DFT results

a free-standing (210) film of 12 cation layers cut from antipolar orthorhombic (Pbca) HfO2, indexed on a 10.0 × 5.2 × 5.0 Å cell, bare; r²SCAN+rVV10 (remark: not checked against measurements; the k-mesh can miss a band edge); two-surface average ionization energy (IE) 5.90 eV; average electron affinity (EA) of the top and bottom surfaces 1.64 eV; calculated Eg (counting any surface states) 4.27 eV
isolated slab with 6 metal-atom layers built from bulk ferroelectric Pca21 Hf0.5Zr0.5O2 in the (100) orientation, unpassivated surfaces, 2×1 in-plane supercell, polar direction c, Hf and Zr ordered in alternate layers; HSE06 on r²SCAN+rVV10 geometries (remark: not checked against measurements; the k-mesh can miss a band edge); IP of the P+ surface 8.20 eV; ionization energy (IE) at the face with negative polarization charge 8.97 eV; EA (positive polar face) 3.10 eV; electron affinity of the negative polar surface 3.87 eV; calculated Eg (counting any surface states) 5.10 eV
vacuum-separated ZrO2 (-111) slab containing 6 cation layers and constructed from the monoclinic structure (space group P21/c), without adsorbed species; one-shot HSE06 on r²SCAN+rVV10 orbitals and geometries (remark: not checked against measurements; the k-mesh can miss a band edge); two-surface average ionization energy (IE) 7.59 eV; average electron affinity (EA) of the top and bottom surfaces 2.52 eV; calculated Eg (counting any surface states) 5.08 eV